At the r2SCAN meta-GGA level, asymmetric Σ3 (552)/(112) tilt boundary about [1-10] in face-centred cubic iridium (remark: not checked against measurements) shows a Griffith work of fracture to the crystal's plain, relaxed surfaces of 5.14 J/m2 and a bulk cleavage energy on the grain boundary planes of 5.92 J/m2.